Calculated properties

With DFT (PBEsol), we obtain for CuAl$_3$ (space group #11) an intrinsic resistivity at 300 K of 6.0 micro-ohm cm.
Calculations on Ta2Pt (space group I4/mcm) with DFT (PBEsol) yield a formation energy of -0.43 eV per atom.
With DFT-LDA, we obtain for Al3BN4 (space group P-43m) a cell volume per atom of 9.0 Å³/atom.
Calculations on Zr2Co2Ag (space group Immm) (on the lattice of Zr2Co2Cu) with r2SCAN meta-GGA yield a mean density of states in a window of roughly ±0.2 eV centred on E$_F$ of 0.792 states/eV per atom.
With MS-PBEl, we obtain for Ba$_2$V$_3$O$_9$ (space group #4) ([001] axis strained uniaxially by +2.25%) a net magnetization of 0.07 μB per atom.
Calculations on BaCaPd (space group #11) (in the unit cell of BaCaNi) with r2SCAN meta-GGA (remark: without LO-TO splitting) yield an ω$_{max}$(Γ) of 181 cm-1.
Calculations on Ti2NbAl3 (space group Cmmm) with PET-MAD-S 1.6 (machine-learned potential) yield a G$_{VRH}$ of 51.07 GPa, a polycrystalline Young's modulus (Hill) of 134.0 GPa, a Poisson's ratio (Voigt–Reuss–Hill average) of 0.312, a longitudinal wave speed c$_L$ in a polycrystal of 6.379 km s⁻¹, a transverse sound velocity v$_t$ of the polycrystalline aggregate of 3.337 km s⁻¹ and a θ$_D$ from elastic constants of 438.6 K.
Calculations on TiBiS2 (space group P-6m2) (+3.6% shear strain between [11-20] and [0001]) with r2SCAN meta-GGA yield a net magnetization of 0.23 μB per atom.
Calculations on ilmenite NiTiO3 (space group R-3) (-0.5% uniaxial strain along [0001]) with r2SCAN meta-GGA (remark: not the ground state) yield a softest optical mode frequency at q = 0 (negative if unstable) of 196.0 cm-1.
With DFT (PBEsol), we obtain for LaVO$_4$ (space group #88) (1.5 GPa) a H − H(I41/amd) of 9.810 meV/atom.
With r2SCAN meta-GGA, we obtain for Sc$_3$Pt$_2$In (space group #123) a c-axis resistivity–mean free path product of 12.73 10⁻¹⁶ Ω m².
Calculations on Sc$_3$Ni$_6$ZnIn$_2$ (space group #71) with r2SCAN+rVV10 yield a mixing enthalpy with respect to Fm-3m ScNi$_2$In and Fm-3m ScNi$_2$Zn of 7.541 meV/atom.
Calculations on SbTaO$_4$ (space group #88) with DFT (PBEsol) yield a softest optical mode frequency at q = 0 (negative if unstable) of -68.00 cm-1, a mean electronic dielectric constant ε$_∞$ of 7.166, a zero-frequency electronic refractive index (directional average) of 2.677 and an optical anisotropy Δn (n$_e$ − n$_o$) of -0.201. In experiments on SbTaO4 (stibiotantalite, Pna21), the refractive index is 2.46 (single crystal, at 589 nm, greatest principal value) and the size of the birefringence is 0.08 (single crystal, at 589 nm).
With AFQMC, we obtain for c-BN a bulk modulus of 389 GPa. Measurements on it find a bulk modulus of 358 GPa (zincblende).
Calculations on TaRuIrCu (space group #47) with r2SCAN meta-GGA yield a formation energy of -0.32 eV per atom.
Calculations on Cd$_5$Se$_3$Te$_2$ (space group #44) ((010) biaxial strain, ε = +1.6%) with r2SCAN meta-GGA yield a softest optical mode frequency at q = 0 (negative if unstable) of 30.16 cm-1.
With WC, we obtain for Na$_2$Pt$_2$P$_2$SO$_7$ (space group #8) (remark: doubtful) a directional harmonic mean hole mass ⟨1/m$_h$*⟩⁻¹ of 3.673 m_0.
Calculations on Ru$_4$Ni$_2$Al$_5$Ga (space group #139) with vdW-DF yield a mean density of states in a window of roughly ±0.4 eV centred on E$_F$ of 0.562 states/eV per atom.
Calculations on Nb2O5 (space group P-1) (on the lattice of V2O5) with HSE06+D3(BJ) yield a calculated bandgap of 4.55 eV. Experimentally, unstrained Nb2O5 (U3O8 type) has a band gap of 3.3 eV.
With TASK, we obtain for Ga$_2$Al$_2$PSb$_3$ (space group #38) a calculated bandgap of 0.39 eV.
With SevenNet-0 (machine-learned potential), we obtain for Na2PtSe2 (space group Cmc21) a cell volume per atom of 23.3 Å³/atom.
Calculations on WMo$_3$Se$_4$Te$_4$ (space group #156) ([1-100], [11-20] shear strain component = +2.25%) with OFR2 yield a calculated bandgap of 0.39 eV.
Calculations on FeCr2SnO6 (space group R3) with DFT (PBEsol) yield a cell volume per atom of 10.4 Å³/atom.
With MACE-MPA-0 (machine-learned potential), we obtain for MnRh2Ga (space group Fm-3m) (+1.5% uniaxial strain along [001], other dimensions held) a softest optical mode frequency at q = 0 (negative if unstable) of 174.5 cm-1.
With r2SCAN+rVV10, we obtain for SrTiF$_6$ (space group #166) a cell volume per atom of 12.7 Å³/atom.
With r2SCAN meta-GGA, we obtain for LuTiSn (space group #129) a c-axis resistivity–mean free path product of 43.07 10⁻¹⁶ Ω m².
With HISS, we obtain for HfNi5 (space group Cmmm) (+1.5% biaxial strain in the (100) plane) a calculated bandgap of 0.00 eV.
Calculations on LaCuGa$_6$ (space group #123) with HSE03 yield a mean density of states in a window of roughly ±0.2 eV centred on E$_F$ of 0.175 states/eV per atom.
Calculations on Sr2MnZnO2Se2 (space group Cm) with r2SCAN meta-GGA yield a net magnetization of 0.00 μB per atom.
With SevenNet-l3i5 (machine-learned potential), we obtain for SrHfAu$_2$ (space group #123) a softest optical mode frequency at q = 0 (negative if unstable) of 47.68 cm-1.
Calculations on Rb$_3$CuI$_2$ (space group #71) ((001) biaxial strain, ε = +1%) with r2SCAN meta-GGA (remark: without LO-TO splitting) yield an ω$_{max}$(Γ) of 79 cm-1.
Calculations on K$_2$RuO$_2$Cl$_4$ (space group #139) with r2SCAN+D3(BJ) yield a softest optical mode frequency at q = 0 (negative if unstable) of -131.4 cm-1, a mean electronic dielectric constant ε$_∞$ of 3.172 and a zero-frequency electronic refractive index (directional average) of 1.781.